formula	space group	system	method	remark	a_iso(⁶⁷Zn) [MHz]	axial hyperfine parameter b(⁶⁷Zn) (where A∥ = a + 2b) [MHz]
wurtzite ZnO	P63mc	vacancy of Zn, charge +1, spin 3/2, about C3v symmetry, nucleus: Zn with 4 O at 1.96 to 1.98 Å, 3.58 Å from the atom with the most spin, mean of 3 alike	PBEsol on HSE06 geometries	the isotropic part lacks core polarization	-1.47	0.10